{"compound": "KLiSnN2", "space_group": "P-4m2, No. 115", "system": "(100) plane strained biaxially by -0.5%", "method": "GW (G0W0@PBEsol)", "theoretical smallest direct gap [eV]": 1.444}
{"compound": "PbGeSSe", "space_group": "Pmc21", "method": "LAK", "remark": "doubtful: it relaxed to a cell whose proportions differ from the given one's by over 8%", "hole mass (harmonic mean over directions) [m_e]": 1.403}
{"compound": "Ni2SiAs", "space_group": "Pmn2_1, No. 31", "system": "in the unit cell of Ni2GaAs", "method": "DFT-PBE", "remark": "doubtful", "density of states at the Fermi level [states/eV per atom]": 0.464}
{"compound": "α-SnO", "space_group": "P4/nmm", "system": "+1.2% biaxial strain in the (001) plane", "method": "LAK", "theoretical smallest direct gap [eV]": 2.293, "measured": "unstrained SnO (P4/nmm): smallest direct gap 2.27 eV"}
{"compound": "ordered Cd0.2Zn0.8Se", "space_group": "R3m, No. 160", "method": "DFT-PBEsol", "electron effective mass [m_e]": 0.08}
{"compound": "Ba2ZrSnO6", "space_group": "P4/mmm, No. 123", "system": "(001) plane strained biaxially by +2.4%", "method": "DFT-PBE", "mean in-plane stress, positive in tension [GPa]": 6.357}
{"compound": "Sr2InFeSi2", "space_group": "Pnma, No. 62", "method": "DFT-PBE", "formation energy [eV/atom]": -0.2}
{"compound": "Li2AsCl", "space_group": "P-6m2, No. 187", "system": "external pressure of 8 GPa", "method": "DFT-PBEsol", "change in volume [%]": -17.04}
{"compound": "InAlN2", "space_group": "P-4m2", "method": "DFT-PBEsol", "electron effective mass [m_e]": 0.15}
{"compound": "Ni", "space_group": "I4/mmm, No. 139", "method": "DFT-PBEsol", "density [g/cm³]": 9.299, "mean distance to the nearest neighbour [Å]": 2.399, "lattice constant a [Å]": 2.895, "lattice constant c [Å]": 2.501, "shortest distance from Ni to another atom [Å]": 2.399, "measured": "Ni (Fm-3m): density 8.902 g/cm³ (99.95% pure)"}
{"compound": "Fe2PtPd", "space_group": "P4/mmm, No. 123", "method": "MACE-MPA-0 (machine-learned potential)", "shear modulus (Hill average) [GPa]": 78.47, "Young's modulus (Hill average) [GPa]": 205.6, "elastic constant C11 [GPa]": 336.0, "elastic constant C12 [GPa]": 87.83, "elastic constant C13 [GPa]": 143.3, "elastic constant C33 [GPa]": 215.8}
{"compound": "NaMo3Se3", "space_group": "P6_3/m, No. 176", "method": "DFT-PBE", "lattice constant a [Å]": 8.830, "lattice constant c [Å]": 4.509, "density [g/cm³]": 5.974, "mean distance to the nearest neighbour [Å]": 2.724, "shortest distance from Na to its first shell of neighbours [Å]": 3.274, "longest distance from Na to its first shell of neighbours [Å]": 3.661, "measured": "a = 8.65 Å"}
{"compound": "HfPtSi", "space_group": "Pnma, No. 62", "system": "in the unit cell of TiPtSi", "method": "DFT-PBEsol", "mean distance to the nearest neighbour [Å]": 2.478, "mean distance from the Hf site to its 15 nearest neighbours [Å]": 2.937}
{"compound": "Tl2Ga2SSe3", "system": "sheet", "method": "hybrid DFT (HSE06)", "theoretical band gap [eV]": 1.7}
{"compound": "InAlS3", "space_group": "R-3c, No. 167", "method": "DFT-PBEsol", "theoretical band gap [eV]": 1.2}
{"compound": "BaMnPSb", "space_group": "I4/mmm, No. 139", "method": "DFT-PBEsol", "lattice constant a [Å]": 4.159, "lattice constant c [Å]": 23.02, "density [g/cm³]": 5.755, "mean distance to the nearest neighbour [Å]": 2.782}
{"compound": "LaTi2S4I", "space_group": "P4/mmm, No. 123", "system": "in the unit cell of YTi2S4I", "method": "DFT-PBEsol", "density of states within about 0.2 eV of the Fermi level [states/eV per atom]": 0.483}
{"compound": "ZrWS4", "space_group": "P-6m2", "method": "GFN1-xTB (tight binding)", "remark": "doubtful: it relaxed to a cell whose proportions differ from the given one's by over 8%", "shear modulus (Hill average) [GPa]": 24.42, "Young's modulus (Hill average) [GPa]": 64.28, "elastic constant C11 [GPa]": 148.7, "elastic constant C12 [GPa]": 57.89, "elastic constant C13 [GPa]": 18.47}
{"compound": "CaCu5-type LaCu5", "method": "DFT (r2SCAN)", "mean distance to the nearest neighbour [Å]": 2.597, "lattice constant a [Å]": 5.144, "lattice constant c [Å]": 4.078, "mean distance from the Cu site to its first shell of neighbours [Å]": 2.539, "measured": "a = 5.169 Å (CaCu5 type)"}
{"compound": "CeFeIrP2", "space_group": "I-4m2, No. 119", "method": "DFT (LDA)", "remark": "doubtful", "density of states within about 0.2 eV of the Fermi level [states/eV per atom]": 1.011}
{"compound": "A15 Ti3Au", "system": "(001) plane strained biaxially by +0.8%", "method": "DFT-PBEsol", "remark": "without LO-TO splitting", "highest zone-center phonon [cm-1]": 315}
{"compound": "Pb2TiSnO6", "space_group": "I4mm, No. 107", "system": "+2% strain along the [100] axis, no transverse cell relaxation", "method": "SevenNet-l3i5 (machine-learned potential)", "energy relative to the unstrained cell [meV/atom]": 3.741, "uniaxial stress, positive in tension [GPa]": 4.398}
{"compound": "β-Si3N4", "method": "DFT-PBEsol", "static dielectric constant": 8, "measured": "static permittivity 7.9 (ceramic, hot-pressed, at 10 GHz)"}
{"compound": "BCT-ZnO", "system": "external pressure of 4.5 GPa", "method": "HSE06@PBE", "theoretical band gap [eV]": 2.7, "measured": "ZnO (phase not stated) at ambient pressure: band gap 3.37 eV (direct, bulk, approximate)"}